First-principles data

Formula & System & Functional & Remark & Result \\
\hline
atomic N on the Ru(10-11) surface & 1.5 N atoms/nm², most stable site & BEEF-vdW on rescaled rev-vdW-DF2 geometries & the same calculation in rev-vdW-DF2 missed its lab check on pure metals & E$_{ads}$(N) vs. NH$_3$(g) − 3/2 H$_2$(g) (exothermic if < 0) -0.06 eV \\
one Xe atom on free-standing monolayer 1H-MoS2 with a hole of one ring (three Mo and three S columns) & - & HSE06-D3(BJ) on r2SCAN+rVV10 geometries & r2SCAN+rVV10 missed its lab check on the few such cases measured; the empty sheet may be in a higher spin state & E$_{ads}$ (physisorption, negative = bound) -0.740 eV \\
clean (111)B surface of InAs with 2×2 reconstruction & reaction As2(g) → As2* (adsorption of a growth species), slab model with a 1.92 nm² lateral cell & r2SCAN+rVV10 & not checked against measurements; a bond of the slab itself opens & reaction energy for adsorption (negative if exothermic) -0.90 eV \\
clean c(4×4)α-reconstructed GaAs(001) surface & reaction Sb2(g) → Sb2* (adsorption of a growth species), slab model with a 1.28 nm² lateral cell & r2SCAN+rVV10 & not checked against measurements & reaction energy for adsorption (negative if exothermic) -2.01 eV \\